{"formula": "alpha-alumina", "case": "gallium incorporated on the aluminum sublattice next to zirconium incorporated on the aluminum sublattice, charge 0, spin 1/2, about C1 symmetry, nucleus: Al with 6 O at 1.84 to 2.01 Å, 3.5 Å from the atom with the most spin", "xc": "HSE06", "remark": "this charge is never the stable one; the isotropic part lacks core polarization", "²⁷Al Fermi contact coupling A_iso [MHz]": 24.1, "²⁷Al anisotropic hyperfine constant b (A∥ = a + 2b) [MHz]": 1.38}
{"formula": "wurtzite aluminum nitride", "case": "hafnium incorporated on the aluminum sublattice next to an aluminum vacancy, charge 0, spin 1, about Cs symmetry, nucleus: Al with 4 N at 1.87 to 1.89 Å, 1.87 Å from the atom with the most spin, mean of 2 alike, the lower in isotropic coupling's size of 2 such", "xc": "HSE06", "remark": "the isotropic part lacks core polarization", "²⁷Al Fermi contact coupling A_iso [MHz]": -14.6, "²⁷Al anisotropic hyperfine constant b (A∥ = a + 2b) [MHz]": 0.60}